At the r²SCAN+rVV10 level, Fm-3m NaCl(100) on Fm-3m MgO(100) shows a work of separation W_sep of 0.275 J m-2, a minimum distance across the interface d_min of 3.03 Å and an interface dipole of 0.272 eV.